First-principles data

amorphous In-Ga-Zn oxide (In:Ga:Zn = 3:2:1), O atom (bonded to 2 In, 1 Ga and 1 Zn at 1.89 to 2.31 Å), defect-free, quenched sample 7 by LAK on r2SCAN geometries (remark: such values missed their lab check; a learned potential made the glass) → C_Q (e²qQ/h) of ¹⁷O 2.18 MHz
amorphous oxide with a metal composition of In:Ga:Zn = 1:3:2, O atom (bonded to 2 Ga and 1 Zn; 3.28 Å from the defect) at an O vacancy with one H 2.6 Å away (charge -1; as H on metal; the missing O was bonded to 1 Ga and 3 Zn; the metals nearest to the vacant site are Ga at 1.5 Å, Zn at 1.7 Å, Zn at 1.8 Å, Zn at 3.0 Å and Ga at 3.3 Å) by DFT (r2SCAN) (remark: such values missed their lab check; a learned potential made the glass; metals trap two of the electrons, and in HSE06 such forms are almost never as stable as charge +1) → C_Q (e²qQ/h) of ¹⁷O 5.84 MHz, EFG tensor asymmetry 0.51
amorphous In-Zn-O with In:Zn = 1:5, O atom (bonded to 4 Zn; 2.94 Å from the defect) at an O vacancy holding two H (charge +2; as one H on metal and a hydroxyl; the missing O was bonded to 2 In and 2 Zn; nearest metals Zn at 1.9 Å, Zn at 1.9 Å, In at 2.6 Å, In at 2.9 Å and Zn at 3.3 Å) by LAK on r2SCAN geometries (remark: such values missed their lab check; a learned potential made the glass) → C_Q (e²qQ/h) of ¹⁷O -2.30 MHz
amorphous oxide with a metal composition of In:Ga:Zn = 2:1:1, O atom (bonded to 1 In, 1 Ga and 2 Zn; 3.58 Å from the defect) at interstitial H (charge +1; as a hydroxyl; nearest metals Zn at 2.5 Å, In at 2.5 Å, Ga at 2.7 Å, In at 2.7 Å and In at 2.9 Å) by HSE06 on r2SCAN geometries (remark: such values missed their lab check; a learned potential made the glass; includes a lasting rearrangement of the glass; the sign means little, as η is near 1) → C_Q (e²qQ/h) of ¹⁷O 3.71 MHz
amorphous oxide with a metal composition of In:Ga:Zn = 10:1:1, O atom (neighbours Ga at 1.88 Å (which has 4 O), In at 2.17 Å (5 O), Zn at 2.25 Å (4 O), In at 2.33 Å (6 O); 2.38 Å from the defect) at an O vacancy holding one H (charge +1; as H on metal; the missing O was bonded to 2 Ga and 1 Zn; nearest metals Ga at 1.8 Å, Zn at 1.9 Å, Ga at 2.8 Å, Ga at 3.2 Å and In at 3.5 Å) by HSE06 on r2SCAN geometries (remark: such values missed their lab check; a learned potential made the glass) → C_Q (e²qQ/h) of ¹⁷O 2.21 MHz, EFG tensor asymmetry 0.68
amorphous In-Ga oxide (In:Ga = 1:2), O atom (bonded to 1 In and 2 Ga at 1.85 to 2.10 Å) (the lower in coupling of 2 such), defect-free, quenched sample 7 by r2SCAN with semicore states (remark: such values missed their lab check; a learned potential made the glass) → C_Q (e²qQ/h) of ¹⁷O 5.16 MHz
amorphous Ga-Zn oxide (Ga:Zn = 2:1), O atom (bonded to 2 Ga and 1 Zn; 3.68 Å from the defect) at interstitial H (charge -1; as H on metal; nearest metals Zn at 1.6 Å, Ga at 1.9 Å, Ga at 2.9 Å, Ga at 2.9 Å and Ga at 3.0 Å) by DFT (r2SCAN) (remark: such values missed their lab check; a learned potential made the glass; usually not the lowest form at this charge) → C_Q (e²qQ/h) of ¹⁷O 4.87 MHz, EFG tensor asymmetry 0.74
amorphous In-Zn oxide (In:Zn = 1:2), O atom (bonded to 2 In and 2 Zn; 3.27 Å from the defect) at an O vacancy (charge 0; the missing O was bonded to 4 Zn; nearest metals Zn at 1.6 Å, Zn at 1.7 Å, Zn at 1.8 Å, Zn at 2.4 Å and Zn at 3.4 Å) by LAK on r2SCAN geometries (remark: such values missed their lab check; a learned potential made the glass) → C_Q (e²qQ/h) of ¹⁷O 1.72 MHz
amorphous Ga2O3, O atom (bonded to 3 Ga; 2.71 Å from the defect) at interstitial H (charge -1; as H on metal; nearest metals Ga at 1.5 Å, Ga at 2.2 Å, Ga at 2.7 Å, Ga at 2.8 Å and Ga at 2.9 Å) by HSE06 on r2SCAN geometries (remark: such values missed their lab check; a learned potential made the glass; usually not the lowest form at this charge) → C_Q (e²qQ/h) of ¹⁷O 5.10 MHz
amorphous InGaZnO4 (cooled at 3 K/ps), O atom (bonded to 1 In, 1 Ga and 2 Zn; 3.58 Å from the defect) at interstitial H (charge -1; as H on metal; nearest metals In at 1.8 Å, Zn at 2.5 Å, Ga at 2.9 Å, In at 3.1 Å and Ga at 3.1 Å) by HSE06 on r2SCAN geometries (remark: such values missed their lab check; a learned potential made the glass; usually not the lowest form at this charge; includes a lasting rearrangement of the glass) → C_Q (e²qQ/h) of ¹⁷O -2.64 MHz
amorphous oxide with a metal composition of In:Ga:Zn = 2:3:1, O atom (bonded to 3 In and 1 Ga; 2.53 Å from the defect) at an O vacancy with one H 5.5 Å away (charge +1; as H on metal; the missing O was bonded to 1 In and 2 Ga; the metals nearest to the vacant site are Ga at 1.8 Å, Ga at 2.1 Å, In at 2.3 Å, Ga at 2.8 Å and Ga at 3.3 Å) by DFT (r2SCAN) (remark: such values missed their lab check; a learned potential made the glass) → C_Q (e²qQ/h) of ¹⁷O 2.74 MHz, EFG tensor asymmetry 0.41
amorphous Ga-Zn-O with Ga:Zn = 1:1, O atom (bonded to 1 Ga and 2 Zn; 2.86 Å from the defect) at an O vacancy holding one H (charge +1; as H on metal; the missing O was bonded to 2 Ga and 1 Zn; nearest metals Ga at 1.8 Å, Zn at 2.1 Å, Ga at 2.8 Å, Zn at 2.9 Å and Ga at 3.2 Å) by HSE06 on r2SCAN geometries (remark: such values missed their lab check; a learned potential made the glass) → C_Q (e²qQ/h) of ¹⁷O 4.76 MHz
amorphous In-Ga-O with In:Ga = 2:1, O atom (bonded to 3 In and 1 Ga; 2.99 Å from the defect) at interstitial H (charge -1; as H on metal; nearest metals Ga at 1.6 Å, In at 2.3 Å, In at 2.9 Å, In at 3.5 Å and In at 3.6 Å) by DFT (r2SCAN) (remark: such values missed their lab check; a learned potential made the glass; usually not the lowest form at this charge; includes a lasting rearrangement of the glass) → C_Q (e²qQ/h) of ¹⁷O -2.77 MHz, EFG tensor asymmetry 0.65
amorphous In-Zn-O with In:Zn = 1:1, O atom (bonded to 4 In; 3.90 Å from the defect) at an O vacancy holding two H (charge +2; as one H on metal and a hydroxyl; the missing O was bonded to 3 In and 1 Zn; nearest metals Zn at 1.8 Å, In at 2.2 Å, In at 2.3 Å, In at 2.8 Å and In at 3.0 Å) by HSE06 on r2SCAN geometries (remark: such values missed their lab check; a learned potential made the glass; the sign means little, as η is near 1) → C_Q (e²qQ/h) of ¹⁷O 1.80 MHz
amorphous oxide with a metal composition of In:Ga:Zn = 4:2:3, O atom (bonded to 1 In, 1 Ga and 2 Zn; 3.21 Å from the defect) at an O vacancy with one H 2.2 Å away (charge -1; as H on metal; the missing O was bonded to 2 In and 2 Ga; the metals nearest to the vacant site are In at 1.5 Å, Zn at 1.7 Å, In at 2.3 Å, Ga at 2.8 Å and Ga at 3.7 Å) by LAK on r2SCAN geometries (remark: such values missed their lab check; a learned potential made the glass; metals trap two of the electrons, and in HSE06 such forms are almost never as stable as charge +1) → C_Q (e²qQ/h) of ¹⁷O 3.29 MHz
amorphous Ga-Zn-O with Ga:Zn = 1:5, O atom (bonded to 1 Ga and 2 Zn; 2.83 Å from the defect) at an O vacancy holding one H (charge -1; as H on metal; the missing O was bonded to 4 Zn; nearest metals Zn at 1.9 Å, Zn at 2.0 Å, Zn at 2.1 Å, Zn at 2.2 Å and Zn at 3.4 Å) by DFT (r2SCAN) (remark: such values missed their lab check; a learned potential made the glass; it may ionize in a larger cell; metals trap two of the electrons, and in HSE06 such forms are almost never as stable as charge +1) → C_Q (e²qQ/h) of ¹⁷O 4.50 MHz, EFG tensor asymmetry 0.82
amorphous oxide with a metal composition of In:Ga:Zn = 3:1:1, O atom (bonded to 2 In, 1 Ga and 1 Zn at 1.86 to 2.48 Å), quenched, defect-free, sample ID 6 by r2SCAN with semicore states (remark: such values missed their lab check; a learned potential made the glass) → C_Q (e²qQ/h) of ¹⁷O -3.24 MHz
amorphous oxide with a metal composition of In:Ga:Zn = 1:1:2, O atom (bonded to 1 In and 2 Zn; 3.07 Å from the defect) at an O vacancy (charge +2; the missing O was bonded to 2 In and 2 Zn; nearest metals Zn at 2.3 Å, In at 2.3 Å, In at 2.3 Å, Zn at 2.8 Å and Zn at 3.2 Å) by DFT (r2SCAN) (remark: such values missed their lab check; a learned potential made the glass) → C_Q (e²qQ/h) of ¹⁷O 5.50 MHz, EFG tensor asymmetry 0.53
amorphous Ga-Zn-O with Ga:Zn = 5:1, O atom (bonded to 1 Ga and 2 Zn; 3.36 Å from the defect) at an O vacancy holding one H (charge -1; as H on metal; the missing O was bonded to 3 Ga and 1 Zn; nearest metals Ga at 1.6 Å, Ga at 1.7 Å, Ga at 2.3 Å, Zn at 2.6 Å and Ga at 3.4 Å) by DFT (r2SCAN) (remark: such values missed their lab check; a learned potential made the glass; metals trap two of the electrons) → C_Q (e²qQ/h) of ¹⁷O 5.06 MHz, EFG tensor asymmetry 0.77
amorphous In-Ga-Zn oxide (In:Ga:Zn = 2:1:3), O atom (bonded to 2 Ga and 2 Zn; 3.49 Å from the defect) at interstitial H (charge -1; as a hydroxyl; nearest metals Zn at 2.5 Å, Zn at 2.6 Å, Zn at 2.6 Å, Ga at 2.7 Å and In at 2.7 Å) by LAK on r2SCAN geometries (remark: such values missed their lab check; a learned potential made the glass; it may ionize in a larger cell; metals trap two of the electrons, and in HSE06 such forms are almost never as stable as charge +1) → C_Q (e²qQ/h) of ¹⁷O -1.22 MHz
In₂O₃ with an amorphous structure, O atom (bonded to 4 In; 3.46 Å from the defect) at an O vacancy (charge +2; the missing O was bonded to 3 In; nearest metals In at 2.1 Å, In at 2.2 Å, In at 2.4 Å, In at 2.8 Å and In at 3.3 Å) by DFT (r2SCAN) (remark: such values missed their lab check; a learned potential made the glass) → C_Q (e²qQ/h) of ¹⁷O -3.06 MHz, EFG tensor asymmetry 0.23
amorphous oxide with a metal composition of In:Ga:Zn = 5:1:3, O atom (bonded to 2 In and 2 Zn; 2.54 Å from the defect) at interstitial H (charge +1; as a hydroxyl; nearest metals Zn at 2.4 Å, Zn at 2.5 Å, Zn at 2.5 Å, In at 2.6 Å and In at 2.7 Å) by HSE06 on r2SCAN geometries (remark: such values missed their lab check; a learned potential made the glass; the structure isn't a minimum in HSE06; includes a lasting rearrangement of the glass) → C_Q (e²qQ/h) of ¹⁷O 2.78 MHz
amorphous In-Zn-O with In:Zn = 5:1, O atom (bonded to 3 In and 1 Zn; 3.65 Å from the defect) at interstitial H (charge -1; as H on metal; nearest metals In at 1.8 Å, In at 1.9 Å, In at 2.1 Å, Zn at 3.1 Å and In at 3.4 Å) by LAK on r2SCAN geometries (remark: such values missed their lab check; a learned potential made the glass; the structure isn't a minimum in HSE06; usually not the lowest form at this charge) → C_Q (e²qQ/h) of ¹⁷O 3.05 MHz
amorphous In-Ga-O with In:Ga = 3:1, O atom (bonded to 4 In; 3.57 Å from the defect) at an O vacancy holding one H (charge +1; as H on metal; the missing O was bonded to 4 In; nearest metals In at 2.2 Å, In at 2.4 Å, In at 2.6 Å, In at 2.7 Å and Ga at 2.9 Å) by LAK on r2SCAN geometries (remark: such values missed their lab check; a learned potential made the glass) → C_Q (e²qQ/h) of ¹⁷O 2.64 MHz
amorphous In-Ga oxide (In:Ga = 1:5), O atom (bonded to 1 In and 2 Ga; 3.04 Å from the defect) at interstitial H (charge +1; as a hydroxyl; nearest metals Ga at 2.4 Å, Ga at 2.6 Å, Ga at 2.9 Å, Ga at 2.9 Å and In at 3.1 Å) by DFT (r2SCAN) (remark: such values missed their lab check; a learned potential made the glass; includes a lasting rearrangement of the glass) → C_Q (e²qQ/h) of ¹⁷O 4.58 MHz, EFG tensor asymmetry 0.82
amorphous oxide with a metal composition of In:Ga:Zn = 2:1:2, O atom (bonded to 2 Ga and 1 Zn; 2.86 Å from the defect) at an O vacancy with one H 3.2 Å away (charge -1; as H on metal; the missing O was bonded to 1 In, 1 Ga and 2 Zn; the metals nearest to the vacant site are Ga at 1.5 Å, In at 1.9 Å, Zn at 2.2 Å, In at 3.0 Å and In at 3.6 Å) by LAK on r2SCAN geometries (remark: such values missed their lab check; a learned potential made the glass; metals trap two of the electrons, and in HSE06 such forms are almost never as stable as charge +1) → C_Q (e²qQ/h) of ¹⁷O 4.95 MHz
amorphous oxide with a metal composition of In:Ga:Zn = 1:4:1, O atom (bonded to 1 In and 2 Ga; 2.76 Å from the defect) at an O vacancy holding two H (charge 0; as two H on metals; the missing O was bonded to 1 In, 1 Ga and 1 Zn; nearest metals Zn at 2.1 Å, Ga at 2.2 Å, In at 2.6 Å, Ga at 2.8 Å and Zn at 3.1 Å) by LAK on r2SCAN geometries (remark: such values missed their lab check; a learned potential made the glass) → C_Q (e²qQ/h) of ¹⁷O 4.79 MHz
amorphous In-Ga-O with In:Ga = 1:1, O atom (bonded to 3 In; 2.70 Å from the defect) at an O vacancy with one H 3.7 Å away (charge -1; as H on metal; the missing O was bonded to 1 In and 2 Ga; the metals nearest to the vacant site are In at 1.5 Å, In at 2.0 Å, In at 2.4 Å, In at 3.3 Å and Ga at 3.3 Å) by LAK on r2SCAN geometries (remark: such values missed their lab check; a learned potential made the glass; it may ionize in a larger cell; metals trap two of the electrons, and in HSE06 such forms are almost never as stable as charge +1) → C_Q (e²qQ/h) of ¹⁷O 4.55 MHz
amorphous In-Zn oxide (In:Zn = 2:1), O atom (bonded to 2 In and 1 Zn; to 3 In and 1 Zn without the defect; 2.99 Å from the defect) at interstitial H (charge +1; as a hydroxyl; nearest metals Zn at 2.4 Å, In at 2.6 Å, Zn at 2.8 Å, In at 2.9 Å and In at 2.9 Å) by LAK on r2SCAN geometries (remark: such values missed their lab check; a learned potential made the glass) → C_Q (e²qQ/h) of ¹⁷O 3.13 MHz
amorphous Ga-Zn-O with Ga:Zn = 1:2, O atom (bonded to 1 Ga and 2 Zn; 2.84 Å from the defect) at an O vacancy holding one H (charge +1; as H on metal; the missing O was bonded to 2 Ga and 1 Zn; nearest metals Ga at 2.1 Å, Zn at 2.3 Å, Ga at 2.4 Å, Ga at 3.0 Å and Zn at 3.2 Å) by LAK on r2SCAN geometries (remark: such values missed their lab check; a learned potential made the glass; includes a lasting rearrangement of the glass) → C_Q (e²qQ/h) of ¹⁷O 3.95 MHz
amorphous In-Zn-O with In:Zn = 1:3, O atom (bonded to 4 In; 3.36 Å from the defect) at interstitial H (charge -1; as H on metal; nearest metals Zn at 1.7 Å, In at 1.9 Å, Zn at 2.2 Å, In at 2.5 Å and Zn at 2.9 Å) by HSE06 on r2SCAN geometries (remark: such values missed their lab check; a learned potential made the glass; usually not the lowest form at this charge) → C_Q (e²qQ/h) of ¹⁷O 2.20 MHz
amorphous oxide with a metal composition of In:Ga:Zn = 1:2:1, O atom (bonded to 3 Ga; 2.92 Å from the defect) at an O vacancy with one H 3.3 Å away (charge -1; as H on metal; the missing O was bonded to 2 Ga and 1 Zn; the metals nearest to the vacant site are In at 1.5 Å, Ga at 1.8 Å, Zn at 2.1 Å, In at 3.2 Å and Ga at 3.3 Å) by DFT (r2SCAN) (remark: such values missed their lab check; a learned potential made the glass; metals trap two of the electrons, and in HSE06 such forms are almost never as stable as charge +1) → C_Q (e²qQ/h) of ¹⁷O 6.27 MHz, EFG tensor asymmetry 0.34